Calculations on the reaction Rh(CH2CHCH2)3* → Rh(CH2CHCH2)2* + CH2CHCH2* on Rh(211) precovered with 7.9 NH per nm² (1.78 nm² cell) with harmonic transition-state theory on rev-vdW-DF2 (remark: this method missed its lab check on clean surfaces' barriers; may be too fast, as any rise to the separated fragments isn't counted) yield a log10 of the reaction probability per collision from the gas (300 °C, if the layer doesn't block it) of 0.0.
Calculations on the reaction GeH4(g) → GeH3* + H* (dissociative adsorption; GeH3 goes to the In atom and H to the As atom) at two bonded surface atoms (bare In and bare As) on bare InAs(110) surface (in-plane supercell area 1.57 nm²) with rev-vdW-DF2//r2SCAN+rVV10 (remark: r2SCAN+rVV10 missed its lab check on barriers) yield an activation barrier (from the adsorbed state) of 1.21 eV, a transition-state energy (relative to the separated reactants) of 0.94 eV, a reverse barrier of 1.00 eV and an overall barrier (largest rise from any state to a later one) of 1.21 eV.
Calculations on the reaction Si3H8* → SiH3SiH2SiH2* + H* on Si-terminated PtSi(011) (axes b < a < c) precovered with 6.3 Cl per nm² (1.58 nm² cell) with optB88-vdW//rev-vdW-DF2 (remark: not checked against measurements; the surface itself rearranges) yield a reaction energy (each species adsorbed separately) of 0.41 eV.
Calculations on ZnO (space group P6_3mc) doped with 5.9×10²⁰ cm⁻³ of H replacing 1.39% of the O atoms (periodic dopants in charge state q = 0, undoped lattice parameters from r2SCAN, w/o SOC) with r2SCAN (remark: not checked against measurements) yield a dopant scattering potential for electrons (rms matrix element times cell volume, between states 0.40 Å⁻¹ apart and 0.54 eV from the band edge) of 130 eV Å³.
With rev-vdW-DF2, we obtain for a bilayer of PtSSe (Se-Pt-S from the bottom) on PtSSe (S-Pt-Se from the bottom) sliding from AbC AcB to AbC BaC stacking (stacking notation starts at the bottom, capitals mark anions) (remark: not checked against measurements; sensitive to the choice of valence shells) an energy of a shear domain wall (Frenkel-Kontorova model) of 0.867 eV/nm, an energy of a tensile domain wall (Frenkel-Kontorova model) of 1.436 eV/nm and a width of a tensile domain wall (Frenkel-Kontorova model) of 4.93 nm.
With r2SCAN+rVV10, we obtain for the reaction O-H* + O-AlMe2* → (O)2AlMe* + CH4 (later ligand exchange; following O-H* + AlMe3 → O-AlMe2* + CH4; the grafted Al is bonded to one O and one OH of the surface) on hydroxylated m-HfO2(-111) slab carrying 2.3 terminal OH and 2.3 bridging OH groups per square nanometre (A_cell = 1.31 nm²) a zero-point correction to the activation barrier of -0.13 eV and a zero-point correction to the reaction energy (to the separated products) of -0.04 eV.
Calculations on the gas-phase formation of SnCl4 and CH4 from Sn(CH3)Cl3 and HCl by protonolysis with CCSD(T)//ωB97X-D3(BJ) yield a reaction enthalpy at 298 K of -65.7 kJ/mol.
With r2SCAN, we obtain for Si on Al's site next to Zn on Al's site in alpha-Al2O3 [R-3c] (in its lowest form at each charge) (remark: not checked against measurements) a relaxation volume (charge +1, Fermi level at the valence band top) of 1.7 Å³ and a relaxation volume (charge +1, Fermi level at the conduction band bottom) of 9.7 Å³.
Calculations on RhCl3 adsorbed on Si-terminated MnP-type RhSi(011) (axes b < a < c) precovered with 8.2 I per nm² (1.58 nm² cell) with r2SCAN+rVV10//rev-vdW-DF2 (remark: the same calculation in rev-vdW-DF2 missed its lab check on clean surfaces; the layer rearranges into a higher form than its reference, and a lower one may exist; an adsorbed state may be short-lived; it may split as it lands) yield a change in adsorption energy from the clean surface (positive if weaker) of 2.44 eV.
With r2SCAN, we obtain for a Zn atom (bonded to 4 O; 2.05 Å from the defect) at an O vacancy with one H 3.6 Å away (charge -1; as H on metal; the missing O was bonded to 1 In and 3 Zn; the metals nearest to the vacant site are In at 2.0 Å, Zn at 2.1 Å, In at 2.4 Å, In at 2.6 Å and Zn at 3.1 Å) in amorphous InZnO_x (In/Zn = 1/1) (remark: not checked against measurements; a learned potential made the glass; it may ionize in a larger cell; metals trap two of the electrons, and in HSE06 such forms are almost never as stable as charge +1; without the cell's charged background, about 0.2 eV higher per unit of positive charge; with the core hole its sign may differ) an initial-state Zn 1s binding-energy shift (relative to its element's mean in the defect-free film) of 0.50 eV and an initial-state Zn 1s binding-energy shift (relative to the same atom without the defect) of 0.24 eV.
Calculations on the reaction GeH3Cl(g) → GeH3* + Cl* (dissociative adsorption) at neighbouring atoms of two dimers in one row (bare Si and bare Si) on H/Si(001)-(2×1), H-covered everywhere but the reaction site (in-plane supercell area 2.36 nm²) with ωB97M-V//r2SCAN+rVV10 (remark: not checked against measurements) yield an adsorption energy before reaction (negative if bound) of -0.81 eV and a reaction energy (from the separated reactants to the product) of -3.30 eV.
With HSE06, we obtain for silicon on the aluminum site near the interface of a-Al2O3 on a-SiO2 (1.7 Å into the amorphous Al2O3 from interface 2, at a site bonded to 4 O, Fermi level at the VBM of amorphous Al2O3, against Si and fcc Al) (remark: one site in one model; a hybrid's energy for a metal is a doubtful reference; not checked against measurements) a formation energy (charge 0) of 3.07 eV.